Computed values

InAl₂N₃ in Cmc2₁, orthorhombic, (110) facet, terminated by InAlN over N, from the bulk band edges by DFT-r2SCAN -> IP 5.8 eV
K3AlAs2 in P-1, Al vacancy, site 2i at 0.43 0.28 0.08 by DFT-HSE06 (remark: further charges may be stable) -> (+/-) transition level above the valence band 0.66 eV, (+/-) transition level below the conduction band 0.50 eV
Ca₃Ga₂P₄ in C2/c, monoclinic, (100) facet, terminated by a half layer of Ca over P, from the bulk band edges by DFT-HSE06 -> electron affinity 0.8 eV
Rh₈Zn₅B₄ in Cmmm, orthorhombic, (110) facet, terminated by B over Rh and, on the other side, terminated by Zn over Rh by DFT-r2SCAN -> mean specific surface energy 1.86 J/m², isotropic part of the mean tensile surface stress 1.9 N/m
Y₄AlN₃ in P6₃/mmc, hexagonal, (10-10) facet, terminated by Y₂AlN₂ over Y₄N₂ by DFT-r2SCAN -> E_vac − EF 3.4 eV
ruthenium metal in P6₃/mmc, hexagonal, (10-11) facet, terminated by Ru over Ru and Ru by DFT-r2SCAN -> mean specific surface energy 2.96 J/m², isotropic part of the mean tensile surface stress 3.0 N/m
CaMg₃GeN₄ in Cm, monoclinic, missing Ca atom by r2SCAN with HSE06 band edges -> (-/2-) double acceptor level above the valence band 1.26 eV, (-/2-) double acceptor level below the conduction band 1.06 eV
indium(III) phosphide, Sᵢ diffusion, neutral charge state by DFT-HSE06 -> three-dimensional migration energy 0.97 eV